First-principles data

We ran r²SCAN on Co at the Si position in zinc-blende Ge0.5Si0.5 (F-43m) (ordered model, neutral, 1 unpaired electron) (remark: rough, as its electronic state depends on the k-points) and found that its on-site force constant of Co (softest direction) is 10.9 eV/Å², its on-site force constant of Co (intermediate direction) is 10.9 eV/Å² and its on-site force constant of Co (stiffest direction) is 13.1 eV/Å². We ran r²SCAN on an interstitial Co atom in 3C-SiC (charge -1) and found that its on-site force constant of Co (in any direction) is 16.8 eV/Å².